Calculated properties

CoPtSi2 (cobalt platinum silicide) (Pmc21), +2.25% biaxial strain in the (001) plane | optB88-vdW | near-Fermi-level density of states (DOS, window half-width ≈ 0.2 eV) 0.185 states/eV per atom